Simulation summary

Q: What does AM05 give for the neutral V_Ni defect (site 1 of 2) in CuNi2GeO6 (space group R3, no. 146) (40-atom cell) (remark: doubtful: the cells may be in different spin or electronic states, so their differences needn't come from the stated change)?
A: The DOS spin polarization near E_F is -18.00 % and the total spin moment per cell is 5.723 Bohr magnetons.

Q: What does HSE06+D3(BJ) give for neutral vanadium on the Nb site (site 2 of 2) in Nb2WVS8 (space group Pmm2, no. 25) (24-atom cell)?
A: The DOS spin polarization near E_F is -29.95 % and the maximum local spin moment is 1.542 Bohr magnetons.

Task: estimate the PBEsol result for La substituting for U in URuSi (space group Pnma) (1 in 8).
Answer: DOS spin polarization near E_F 16.95 %, total spin moment per cell 5.834 Bohr magnetons and maximum local spin moment 1.231 Bohr magnetons

Q: What does HSE06 give for Mn substituting for Sc in ScAl2Si2 (space group P-3m1) (7.14% Mn)?
A: The DOS spin polarization near E_F is -2.36 %, the total spin moment per cell is 4.526 Bohr magnetons and the maximum local spin moment is 4.485 Bohr magnetons.